Simulation summary

CuScHfS4 in Imma, Mg on Cu's site, in the growth that favours it most | r²SCAN with HSE06 band edges (remark: further charges may be stable) | defect formation enthalpy with the Fermi energy at midgap -0.36 eV
Mg4HgS5 in R3m, Li_{Hg}, growth conditions giving the lowest defect formation energy | r²SCAN with HSE06 band edges | defect formation enthalpy with the Fermi energy at midgap -0.06 eV